Computed values

Calculations on Cd6SSe5 (P31m) with DFT-r2SCAN yield a heat of formation of -0.76 eV atom⁻¹.
With DFT-PBEsol, we obtain for AgCuIn₂Te₄ (#121) a heat of formation of -0.22 eV atom⁻¹.
Calculations on CdNi₃O₄ (#223) with DFT-HSE06 (remark: doubtful: it includes the strain energy of another functional's geometry) yield a heat of formation of -1.11 eV atom⁻¹.
Calculations on CuF₆NaRb₂ (#225) with DFT-PBEsol yield a heat of formation of -2.29 eV atom⁻¹.
With PET-OMat-S (machine-learned potential), we obtain for Cu₂Sc₂Sn (#65) a heat of formation of -0.45 eV atom⁻¹.
With DFT-HSE06, we obtain for Ti3Ni2Pt2Bi4 (C2) a heat of formation of -0.51 eV atom⁻¹.
Calculations on ordered Mg₀.₅Cd₀.₂₅Zn₀.₂₅O (#156) with SOGGA (remark: doubtful: it includes the strain energy of another functional's geometry) yield a heat of formation of -1.87 eV atom⁻¹.
With SevenNet-l3i5 (machine-learned potential), we obtain for CGe₂Si₃Sn₂ (#6) a heat of formation of 0.36 eV atom⁻¹.
With DFT-PBEsol, we obtain for C₂Sb₂Ti₃V (#156) a heat of formation of -0.69 eV atom⁻¹.
Calculations on AgLa₂OP₂ (#12) with MACE-MPA-0 (machine-learned potential) yield a heat of formation of -1.76 eV atom⁻¹.
With DFT-r2SCAN, we obtain for BrCl₅Cs₂Ge (#107) a heat of formation of -1.62 eV atom⁻¹.
With PET-MAD-S 1.6 (machine-learned potential), we obtain for Sb₂SiZr₆ (#189) a heat of formation of -0.82 eV atom⁻¹.
Calculations on AlTi₄V (#38) with PET-MAD-S 1.6 (machine-learned potential) yield a heat of formation of -0.11 eV atom⁻¹.
Calculations on Mn4Co8ZnIn3 (Pm-3m) with DFT-PBEsol yield a heat of formation of 0.05 eV atom⁻¹.
Calculations on Bi3InSe6 (Cmc21) with SCAN+rVV10 (remark: doubtful: it includes the strain energy of another functional's geometry) yield a heat of formation of -0.30 eV atom⁻¹.
Calculations on ordered TaW₀.₅Mo₀.₅C₂ (#156) with DFT-r2SCAN yield a heat of formation of -0.26 eV atom⁻¹.
Calculations on HfNb4C3 (P63/mmc) with r²SCAN+D3(BJ)-ATM yield a heat of formation of -0.58 eV atom⁻¹.
With DFT (LDA), we obtain for Br₃ClCs₂Hg (#71) (remark: doubtful: it includes the strain energy of another functional's geometry) a heat of formation of -1.58 eV atom⁻¹.
With DFT-r2SCAN, we obtain for Br₄CsGa (#62) a heat of formation of -1.55 eV atom⁻¹.
With PET-OMat-S (machine-learned potential), we obtain for Mg2Fe3P (R-3m) (remark: not the ground state) a heat of formation of -0.21 eV atom⁻¹.
With vdW-DF2, we obtain for Ni₄Ru₈Ti₃V (#139) (remark: doubtful: it includes the strain energy of another functional's geometry) a heat of formation of -0.21 eV atom⁻¹.
Calculations on a 2D sheet of BiNi₂S (#51) (1-layer slab) with MACE-MPA-0 (machine-learned potential) (remark: doubtful: it includes the strain energy of another functional's geometry) yield a heat of formation of -0.20 eV atom⁻¹.
With SevenNet-l3i5 (machine-learned potential), we obtain for Co₃IrTe₈ (#12) (remark: doubtful: it includes the strain energy of another functional's geometry) a heat of formation of -0.22 eV atom⁻¹.
With DFT-HSE06, we obtain for Ni₂PtSc₃ (#123) (remark: doubtful: it includes the strain energy of another functional's geometry) a heat of formation of -0.80 eV atom⁻¹.
With DFT-HSE06, we obtain for Cd₄MgS₆Zn (#1) a heat of formation of -0.90 eV atom⁻¹.
With SevenNet-0 (machine-learned potential), we obtain for Cr3Si-type NiV₃ a heat of formation of -0.19 eV atom⁻¹.
Calculations on a sheet of ScTeSe4 (C2/m) (1 layer) with DFT (LDA) (remark: doubtful: it includes the strain energy of another functional's geometry) yield a heat of formation of -0.59 eV atom⁻¹.
With DFT-HSE06, we obtain for CoIr₃Si₂ (#26) (remark: doubtful: it includes the strain energy of another functional's geometry) a heat of formation of -0.60 eV atom⁻¹.
Calculations on a 2D sheet of Br₆Li₂Pt (#162) (1-layer slab) with DFT (LDA) (remark: doubtful: it includes the strain energy of another functional's geometry) yield a heat of formation of -1.15 eV atom⁻¹.
Calculations on AlY₂Zn₂ (#127) with DFT-r2SCAN yield a heat of formation of -0.45 eV atom⁻¹.
With MACE-MPA-0 (machine-learned potential), we obtain for CoNi₂Te₂ (#72) a heat of formation of -0.09 eV atom⁻¹.
Calculations on Al5S6 (C2/m) with DFT-r2SCAN yield a heat of formation of -0.88 eV atom⁻¹.